Computed values

compound & symmetry & case & functional & lowest zone-center optical phonon frequency (negative if imaginary) [cm^-1] \\
\hline
Y2C electride & R-3m & +1.6% biaxial strain in the (0001) plane & HSE12s & 126.7 \\